cubic BaTiO3 (Pm-3m) by DFT-PBE => modulus of rigidity (Hill average) 107.9 GPa, VRH-averaged elastic modulus E 264.6 GPa, C11 278.6 GPa, C12 101.7 GPa, C44 123.3 GPa [experiment: Young's modulus = 120 GPa (cubic, ceramic, above Tc), C11 = 214 GPa (cubic), C12 = 140 GPa (cubic), C44 = 108 GPa (cubic, single crystal, paraelectric phase); BaTiO3 (tetragonal, P4mm): shear modulus = 67 GPa (polycrystal, 293 K, isotropic average from single-crystal data)]